At the PET-OMAD-S (machine-learned potential) level, InGa3Sb4 (space group P-43m) shows a shear modulus (Hill average) of 25.13 GPa, a Young's modulus (Hill average) of 64.13 GPa, an elastic constant C11 of 69.71 GPa, an elastic constant C12 of 36.72 GPa, an elastic constant C44 of 33.33 GPa and a highest zone-centre vibration of the computed cell of 206.6 cm⁻¹. At the PET-OMat-S (machine-learned potential) level, monoclinic V3Al3Bi2Sb (space group C2) shows a shear modulus (Hill average) of 64.09 GPa, a Young's modulus (Hill average) of 158.4 GPa, a highest zone-centre vibration of the computed cell of 309.3 cm⁻¹ and an energy of mixing from VAlBi and VAlSb in the P3112 structure of 8.289 meV/atom. According to MACE-MPA-0 (machine-learned potential), hexagonal HfMoN2 (space group P-6m2) (remark: doubtful: it relaxed to a cell whose proportions differ from the given one's by over 8%) has a shear modulus (Hill average) of 84.21 GPa, a Young's modulus (Hill average) of 222.8 GPa, an elastic constant C11 of 390.1 GPa, an elastic constant C12 of 209.7 GPa, an elastic constant C13 of 148.5 GPa and an elastic constant C33 of 215.8 GPa. At the PET-MAD-S 1.6 (machine-learned potential) level, Mg3ZnO4 (space group P-43m) shows a shear modulus (Hill average) of 48.41 GPa, a Young's modulus (Hill average) of 129.1 GPa and an energy of mixing from ZnO and MgO in the F-43m structure of -5.561 meV/atom. According to PET-MAD-S 1.6 (machine-learned potential), trigonal CsRbHfF6 (space group P3m1) has a shear modulus (Hill average) of 13.47 GPa, a Young's modulus (Hill average) of 34.77 GPa, a highest zone-centre vibration of the computed cell of 568.9 cm⁻¹, an energy of mixing from Cs2HfF6 and Rb2HfF6 in the P-3m1 structure of 7.214 meV/atom, a Poisson's ratio (Hill average) of 0.291 and a longitudinal speed of sound in a polycrystal of 2.976 km/s. At the SevenNet-0 (machine-learned potential) level, monoclinic Nb3Zr2N5 (space group C2/m) shows a shear modulus (Hill average) of 80.21 GPa, a Young's modulus (Hill average) of 219.4 GPa, a highest zone-centre vibration of the computed cell of 490.1 cm⁻¹, a Poisson's ratio (Hill average) of 0.367, a longitudinal speed of sound in a polycrystal of 7.088 km/s and a transverse speed of sound in a polycrystal of 3.245 km/s. According to PBEsol, tetragonal MgBi2O6 (space group P42/mnm) has a shear modulus (Hill average) of 63.58 GPa, a Young's modulus (Hill average) of 164.6 GPa, an elastic constant C11 of 162.7 GPa, an elastic constant C12 of 112.9 GPa, an elastic constant C13 of 99.27 GPa and an elastic constant C33 of 279.0 GPa. According to AM05, rock-salt yttrium phosphide has a shear modulus (Hill average) of 63.88 GPa, a Young's modulus (Hill average) of 154.9 GPa, an elastic constant C11 of 219.2 GPa, an elastic constant C12 of 25.05 GPa and an elastic constant C44 of 47.97 GPa.